Simulation summary

In5GaSb6 [C222, orthorhombic] | LDA (remark: doubtful: it includes the strain energy of another functional's geometry) | formation energy per atom: -0.11 eV atom⁻¹